Simulation summary

When the gas-phase ion-pair formation e⁻ + TMDSO → (CH3)2SiHOSiH(CH2)CH3⁺ (rearranged) + H⁻ + e⁻ (parent molecule: 1,1,3,3-tetramethyldisiloxane) is calculated with CCSD(T)//ωB97X-D3(BJ) (remark: not checked against measurements), the thermochemical threshold at 0 K is 9.18 eV.